We ran r2SCAN on tetragonal Rb2KScF6 [I4/m, No. 87] and found that its nearest neighbours (Sc–F) is 2.02 Å, its nearest neighbours (K–F) is 2.55 Å and its nearest neighbours (Rb–F) is 2.87 Å. When orthorhombic La2Al3Ge [Pmm2, No. 25] is calculated with r2SCAN, the mean Bader basin volume (La) is 24.7 Å³, the mean Bader basin volume (Al) is 21.8 Å³ and the mean Bader basin volume (Ge) is 33.0 Å³. We ran r2SCAN on hexagonal CeCuAl [P-62m, No. 189] and found that its largest spin moment within a sphere is 0.93 μB. When tetragonal MgCuGe [P4/nmm, No. 129] is calculated with r2SCAN, the plasma frequency is 5.98 eV, the rms Fermi velocity is 8.85 ×10⁵ m/s, the resistivity times mean free path is 12.6 ×10⁻¹⁶ Ω m², the lowest plasma frequency is 4.77 eV, the highest plasma frequency is 6.50 eV and the resistivity times mean free path along best axis is 10.8 ×10⁻¹⁶ Ω m². We ran r2SCAN on tetragonal La2ScSn2 [P4/mbm, No. 127] and found that its elastic constant (C11) is 104 GPa, its elastic constant (C12) is 32.2 GPa, its elastic constant (C13) is 43.9 GPa, its elastic constant (C33) is 103 GPa, its elastic constant (C44) is 55.3 GPa and its elastic constant (C66) is 30.9 GPa. When tetragonal CrFeNi6 [P4/mmm, No. 123] is calculated with r2SCAN, the elastic constant (C11) is 266 GPa, the elastic constant (C12) is 167 GPa, the elastic constant (C13) is 153 GPa, the elastic constant (C33) is 278 GPa, the elastic constant (C44) is 147 GPa and the elastic constant (C66) is 149 GPa. We ran r2SCAN+rVV10 on rhombohedral Tl3Bi3ZrSe8 [R-3m, No. 166] and found that its field gradient Vzz (Zr) is 0.67 ×10²¹ V/m², its field gradient's asymmetry (Zr) is 0.00, its quadrupole coupling size (Zr) is 2.85 MHz and its highest NQR line (Zr) is 0.855 MHz. When monoclinic CaAu3Ga2 [C2/m, No. 12] is calculated with r2SCAN, the states at Fermi level with spin-orbit coupling is 0.31 per eV per atom. When tetragonal BaSrAl [I4mm, No. 107] is calculated with r2SCAN, the electrons per atom (filled shells, Ba 5p) is 6.0, the band centre from the Fermi level (filled shells, Ba 5p) is -14.35 eV, the electrons per atom (filled shells, Al 3p) is 3.0 and the band centre from the Fermi level (filled shells, Al 3p) is -1.06 eV. When orthorhombic NdRhGe2 [Cmcm, No. 63] is calculated with r2SCAN, the electrons per atom (filled shells, Ge 4p) is 2.7 and the band centre from the Fermi level (filled shells, Ge 4p) is -3.20 eV. When monoclinic Pd3PtCu6 [P21/m, No. 11] is calculated with r2SCAN, the states at the Fermi level per eV per atom of its element (Pd 4d) is 0.17, the states at the Fermi level per eV per atom of its element (Pt 5d) is 0.25 and the states at the Fermi level per eV per atom of its element (Cu 3d) is 0.12. When hexagonal Na3Eu3GaSb4 [P63mc, No. 186] is calculated with r2SCAN+rVV10, the electrons per atom (filled shells, Eu 5d) is 1.5, the electrons per atom (filled shells, Eu 4f) is 6.9, the band centre from the Fermi level (filled shells, Eu 4f) is -0.32 eV, the electrons per atom (filled shells, Ga 4s) is 1.0, the band centre from the Fermi level (filled shells, Ga 4s) is -7.63 eV and the electrons per atom (filled shells, Ga 4p) is 2.0.